Within PET-OMat-S+D3(BJ) (machine-learned potential), SnCl3Br (Pmn2_1) is found to have a volume of 33 Å³ per atom.